Task: estimate the r2SCAN result for YLuGd₂Si₂O₁₀ (#2).
Answer: shear modulus 63 GPa and Young's modulus of elasticity 165 GPa

Q: What does r2SCAN give for Ba3PdRu2O9 (P63/mmc)?
A: The shear modulus is 34 GPa and the Young's modulus of elasticity is 93 GPa.

Q: What does r2SCAN give for Sc₂Pd₂O₇ (#227)?
A: The shear modulus is 112 GPa and the Young's modulus of elasticity is 288 GPa.

Task: estimate the r2SCAN result for Hf2Ni3PdAl2 (Pn-3m).
Answer: shear modulus 41 GPa and Young's modulus of elasticity 114 GPa

Q: What does r2SCAN give for Si₉O₁₇Te (#4)?
A: The shear modulus is 38 GPa and the Young's modulus of elasticity is 67 GPa.

Task: estimate the r2SCAN+rVV10 result for Ag₂Pt₂Ni₃ (#166).
Answer: shear modulus 68 GPa and Young's modulus of elasticity 183 GPa

Q: What does r2SCAN give for CsSc10Te12 (P-3)?
A: The shear modulus is 30 GPa and the Young's modulus of elasticity is 76 GPa.

Q: What does r2SCAN give for AlIn₄Rh₅ (#10)?
A: The shear modulus is 72 GPa and the Young's modulus of elasticity is 190 GPa.